First-principles data

r2SCAN+rVV10 run on PbTc2Mo7 in No. 129 finished: volume = 16.5 Å³ per atom
HSE06 run on Na4Ga3Ge3O13H in No. 161 finished: calculated band gap = 4.89 eV
LDA run on OsLa in No. 194 finished: density = 11.06 g/cm³, energy above competing phases = 66 meV/atom, states at Fermi level = 0.42 per eV per atom
PBEsol run on AuPt3Ti3ScGe4 in No. 25 finished: volume = 17.9 Å³ per atom